First-principles data

- Au₂GeSb (Pmmn): r2SCAN meta-GGA heat of formation 0.08 eV/atom
- K2ZrO3 (Pnma): r2SCAN meta-GGA average electron effective mass 0.55 m₀
- PtPdNi₂Fe (P2₁/m): r2SCAN meta-GGA first-neighbor distance r(Fe–Ni) 2.41 Å, NN Ni–Ni separation 2.51 Å, first-neighbor distance r(Fe–Pd) 2.54 Å, first-neighbor distance r(Ni–Pt) 2.55 Å
- ZnTlKF₆ (P3̄1c): r2SCAN meta-GGA average electron effective mass 0.88 m₀